DFT results

Task: estimate the DFT (r2SCAN) result for Ca<sub>3</sub>RhN<sub>3</sub> [Cmcm].
Answer: Drude plasma energy ħΩ_p 1.25 eV, root-mean-square Fermi velocity 1.48 ×10⁵ m/s, product of electrical resistivity ρ and carrier mean free path λ 50.6 ×10⁻¹⁶ Ω m², plasma frequency along the direction where it is lowest 0.40 eV, largest principal plasma frequency 1.58 eV and ρλ along the most favorable axis 30.7 ×10⁻¹⁶ Ω m²

Q: What does DFT (r2SCAN) give for YPdCu<sub>4</sub> [F-43m]?
A: The Drude plasma energy ħΩ_p is 4.74 eV, the root-mean-square Fermi velocity is 4.22 ×10⁵ m/s and the product of electrical resistivity ρ and carrier mean free path λ is 11.3 ×10⁻¹⁶ Ω m².

Q: What does DFT (r2SCAN) give for ScNiGa [C2/m]?
A: The Drude plasma energy ħΩ_p is 4.37 eV, the root-mean-square Fermi velocity is 4.40 ×10⁵ m/s, the product of electrical resistivity ρ and carrier mean free path λ is 12.1 ×10⁻¹⁶ Ω m², the plasma frequency along the direction where it is lowest is 3.48 eV, the largest principal plasma frequency is 4.78 eV and the ρλ along the most favorable axis is 10.0 ×10⁻¹⁶ Ω m².

Task: estimate the DFT (r2SCAN) result for Sc2Cu5Al5 [Pmmm].
Answer: Drude plasma energy ħΩ_p 4.62 eV, root-mean-square Fermi velocity 6.36 ×10⁵ m/s, product of electrical resistivity ρ and carrier mean free path λ 15.2 ×10⁻¹⁶ Ω m², plasma frequency along the direction where it is lowest 4.40 eV, largest principal plasma frequency 5.01 eV and ρλ along the most favorable axis 13.8 ×10⁻¹⁶ Ω m²

Q: What does DFT (r2SCAN) give for VAgZn2 [P4/mmm]?
A: The Drude plasma energy ħΩ_p is 3.71 eV, the root-mean-square Fermi velocity is 4.97 ×10⁵ m/s, the product of electrical resistivity ρ and carrier mean free path λ is 19.6 ×10⁻¹⁶ Ω m², the plasma frequency along the direction where it is lowest is 2.31 eV, the largest principal plasma frequency is 4.24 eV and the ρλ along the most favorable axis is 15.3 ×10⁻¹⁶ Ω m².

Q: What does r2SCAN+rVV10 give for La<sub>5</sub>Ge<sub>2</sub>Bi<sub>2</sub> [Cmce]?
A: The Drude plasma energy ħΩ_p is 1.53 eV, the root-mean-square Fermi velocity is 1.93 ×10⁵ m/s, the product of electrical resistivity ρ and carrier mean free path λ is 43.8 ×10⁻¹⁶ Ω m², the plasma frequency along the direction where it is lowest is 1.37 eV, the largest principal plasma frequency is 1.68 eV and the ρλ along the most favorable axis is 37.7 ×10⁻¹⁶ Ω m².

Task: estimate the DFT (r2SCAN) result for SrNiIrAl<sub>5</sub> [Imm2].
Answer: Drude plasma energy ħΩ_p 4.54 eV, root-mean-square Fermi velocity 6.09 ×10⁵ m/s, product of electrical resistivity ρ and carrier mean free path λ 15.2 ×10⁻¹⁶ Ω m², plasma frequency along the direction where it is lowest 3.60 eV, largest principal plasma frequency 5.41 eV and ρλ along the most favorable axis 11.1 ×10⁻¹⁶ Ω m²

Task: estimate the DFT (r2SCAN) result for Hf<sub>4</sub>MnRu<sub>3</sub> [Pmmm].
Answer: Drude plasma energy ħΩ_p 4.48 eV, root-mean-square Fermi velocity 6.41 ×10⁵ m/s, product of electrical resistivity ρ and carrier mean free path λ 16.8 ×10⁻¹⁶ Ω m², plasma frequency along the direction where it is lowest 3.97 eV, largest principal plasma frequency 4.76 eV and ρλ along the most favorable axis 14.8 ×10⁻¹⁶ Ω m²